Si(111), with one H on each top Si atom, etch step Cl(g) → Cl (on the site's own Si), with none of the surface's bonds parted (the first reaction of Cl• near the Si-Si back bond of (*Si)3SiCl), 1.15 nm² cell / RPBE//r²SCAN+rVV10 (remark: r2SCAN+rVV10 missed its lab check on barriers; a barrierless path may exist; another bond may react more easily; its electronic state is in doubt; semilocal DFT tends to lower or remove radicals' barriers; the etchant has already bound at the start; the saddle covers only part of the step; the saddle may be that of another motion) / reverse barrier 0.13 eV